DFT results

In the lab, CdGeP2 (chalcopyrite, I-42d) shows a band gap of 1.8 eV (298 K).
Q: What does vdW-DF-cx give for CdGeP2 (P-4m2)?
A: The calculated bandgap is 0.00 eV.

Q: What does mBJ give for NaHgSbSe4 (I-4) (on the lattice of NaHgSbS4)?
A: The calculated bandgap is 1.66 eV.

Q: What does LC-ωPBE give for Y₂Ga₂AlAs₅ (R3m)?
A: The calculated bandgap is 5.67 eV.

Q: What does DD-r2SCANH give for Li₂Ba₂ZrSe₃S₂ (C2/m)?
A: The calculated bandgap is 1.94 eV.

Q: What does DD-RSH-CAM give for YAuO2 (R-3m)?
A: The calculated bandgap is 4.42 eV.

Task: estimate the HSE12 result for LaPbSOCl (Pm).
Answer: calculated bandgap 3.50 eV

Q: What does evGW0@PBEsol give for Ba₂AlTaO₆ (Fm3̄m) (5 GPa)?
A: The calculated bandgap is 5.59 eV.

Q: What does HISS give for α-Zn2V2O7 (C2/c) (+0.75% shear strain between [010] and [100])?
A: The calculated bandgap is 4.68 eV.

Q: What does HSE06 hybrid DFT give for Zr₂Co₂Ag (Immm) (remark: doubtful: it relaxed to a cell whose proportions differ from the given one's by over 8%)?
A: The calculated bandgap is 0.00 eV.

Q: What does DFT-LDA give for MgZrO₃ (R32)?
A: The calculated bandgap is 3.44 eV.

Q: What does vdW-DF-cx give for Ta₆CN₅ (P6̄m2)?
A: The calculated bandgap is 0.00 eV.

Task: estimate the HISS result for SnSb₂Te₄ (R3̄m) (under biaxial strain of +2.4% in the (0001) plane, other dimensions fixed).
Answer: calculated bandgap 0.70 eV

Task: estimate the HSE06 hybrid DFT result for BaRh₃B₂ (P6/mmm) (biaxially strained by +1% in the (0001) plane).
Answer: calculated bandgap 0.00 eV

Q: What does HSE06 hybrid DFT give for Ti3Ru2PtFe3Al3 (Imm2)?
A: The calculated bandgap is 0.00 eV.

Q: What does HISS give for La₅In (P4/mmm)?
A: The calculated bandgap is 0.00 eV.

Task: estimate the HSEsol result for Mg₃Ca (Pm3̄m) (constrained to the Mg₃Y lattice).
Answer: calculated bandgap 0.00 eV